Computed values

a delafossite CuInO2(10-10) slab in R-3m (film 4.8 angstroms in thickness) was studied in DFT-PBEsol, where its ⟨d_NN⟩ equals 1.871 Å, its slab thickness d between the centres of the outermost atoms equals 4.413 Å and its shortest interatomic contact equals 1.708 Å. Within PET-OMAD-S (machine-learned potential), ordered Sn0.25Ge0.75 in Fmm2 is found to have a shear modulus (VRH average) of 20.27 GPa, a Young's modulus E in the Hill approximation of 53.66 GPa, a Poisson's ratio from the Hill-averaged bulk and shear moduli of 0.324, a theoretical Vickers hardness (H_v, empirical model) of 3.061 GPa, a v_L (polycrystal) of 3.884 km/s and a polycrystalline transverse sound velocity of 1.984 km/s. a ZrN(10-10) slab in P6_3/mmc (film 11.0 angstroms in thickness) was studied in DFT-PBE, where its workfunction equals 3.4 eV. Experimentally, ZrN (Fm-3m) has a work function of 3.9 eV. Within BLYP, the (110) surface of MnCoPdNi in Pmm2 (4.2 Å film) is found to have a D(E) averaged from about 0.2 eV below to about 0.2 eV above E_F of 1.074 states/eV per atom, a spin polarization near E_F of -65.29 % and a maximum local spin moment of 3.720 μB. A sheet of Sn2Ge2Se5S3 was studied in LAK (remark: doubtful), where its CBM depth below vacuum equals 5.5 eV. ordered Bi2S1.5Te1.5 in C2/m was studied in PBE+D3(BJ), where its cell volume per atom equals 30 A^3/atom. a PdAu(10-10) slab in R-3m (film 5.7 angstroms in thickness) was studied in DFT-PBEsol, where its D(E) averaged from about 0.2 eV below to about 0.2 eV above E_F equals 0.988 states/eV per atom. Within DFT-PBEsol, Na2TaNbO6 in R3 is found to have a cell volume per atom of 12 A^3/atom. Within HSE06@PBE, a diamond cubic Si(111) slab (film thickness: 15.8 Å, termination: H) is found to have an ionization energy of 5.1 eV. Within vdW-DF-C09, a neutral O vacancy (next to 3 Sn and 1 Zn) in MgSn3Zn2O6 in Pm (24-atom cell) is found to have a total spin moment per cell of 0.001 μB and a maximum local spin moment of 0.000 μB. A sheet of GeTiO3 in R-3 (2L) was studied in DFT (LDA), where its theoretical E_g equals 1.4 eV. Within BLYP, a TiSi(100) slab in Cmmm (film 10.9 angstroms in thickness) is found to have a workfunction of 3.2 eV. Within optB86b-vdW, a sheet of BP in P-6m2 (1-layer-thick film) is found to have a cleavage energy E_cl of 0.4 J/m^2. Within DFT (LDA), a Ga2AlP3(11-20) slab in P3m1 (film 5.7 angstroms in thickness) is found to have a ⟨d_NN⟩ of 2.320 Å, a slab thickness d between the centres of the outermost atoms of 4.230 Å and a shortest interatomic contact of 2.299 Å. Within r2SCAN+D3(BJ)-ATM, a neutral Pt_Se center (site 2 of 2) in Pt3S2Se4 in P-3m1 (calculated in a cell of 36 atoms) is found to have a D(E) averaged from about 0.4 eV below to about 0.4 eV above E_F of 0.167 states/eV per atom. Within PBE0@PBE, a hexagonal CdTe(10-10) slab (film 7.9 angstroms in thickness) is found to have an ionization energy of 6.1 eV. Measurements on CdTe (F-43m) find an ionisation energy of 5.7 eV.